Calculated properties

Nb₂CaO₆ in C2/m, #12, neutral Ca vacancy defect, 36 atoms per supercell
functional: r²SCAN
total spin moment per cell: 2 μ_B
largest local magnetic moment (spin contribution): 0.582 μ_B

RhIr in R3̄m, #166, Co on the Ir site, 1/16 substitution
functional: r²SCAN+rVV10
remark: doubtful
total spin moment per cell: 2.303 μ_B